{"formula": "Mg₂Co₃Ga", "sg": "R3̄m", "case": "(0001) in-plane biaxial strain of +2%, no out-of-plane cell relaxation", "xc": "HSE06", "magnetic moment [Bohr magnetons per atom]": 0.98}
{"formula": "TiCo₂Si", "sg": "Fm3̄m", "xc": "WC", "magnetic moment [Bohr magnetons per atom]": 0.50, "lab value": "saturation moment per atom 0.49 μB (L2_1)"}
{"formula": "CuC₄N₂H₄Cl₂", "sg": "C2/m", "case": "pressurized to 6 GPa", "xc": "PBEsol+SOC", "magnetic moment [Bohr magnetons per atom]": 0.08}
{"formula": "Mg3NiO4", "sg": "Pm-3m", "xc": "DD-RSH-CAM", "magnetic moment [Bohr magnetons per atom]": 0.00}